Computed values

- H2CdO2 (space group P-3m1, No. 164), (0001) in-plane biaxial strain of +0.5%: r2SCAN+D3(BJ) strain energy per atom 0.139 meV atom⁻¹, ⟨σ∥⟩ (tension positive) 0.767 GPa
- In4Al2P3Sb3 (space group Cm), +3% biaxial strain in the (001) plane: DFT (PBEsol) strain energy per atom 16.60 meV atom⁻¹, ⟨σ∥⟩ (tension positive) 3.113 GPa
- PbSiGe2 (space group Pmm2, No. 25), uniaxial strain ε = -0.8% along [100]: PET-MAD-S 1.6 (machine-learned potential) mean atomic volume 26.5 Å³/atom
- Ge6Sn2Se7Te (space group Pm), +3% biaxial strain in the (001) plane: DFT (PBEsol) strain energy per atom 6.389 meV atom⁻¹, ⟨σ∥⟩ (tension positive) 1.660 GPa